DFT results

We ran HISS on interstitial C near the interface of SiO2 on the polar faces of 4H-SiC (4.5 Å into the amorphous SiO2 from interface 2, the C face, (000-1), of 4H-SiC against SiO2, bonded to 1 O + 1 Si at charge +2, bonded to 1 O + 2 Si at charge -2) (remark: one site in one model; includes a wider rearrangement of the stack; the same calculation in HSE06 missed its lab check) and found that its Et − Ev (+1/0), 4H-SiC is 0.67 eV.